[r²SCAN on r²SCAN+rVV10 geometries] adsorbate-free Rh (111) facet, surface Rh atom (bonded to 9 Rh, and to N of the adsorbate; 0.3 Å above the adsorbate-free surface's top heavy atom; one of 2 alike) beside intact adsorbed Ta(NMe2)5, adsorbate coverage of 1.01 per nm² (remark: at best metastable, as a reacted form is lower): Rh Bader charge (ground state) = 0.10 e, Bader charge on core-ionised Rh, counting the hole's positive charge = -0.01 e, initial-state ΔBE(Rh 3d5/2) range across like atoms (max − min) = 0.12 eV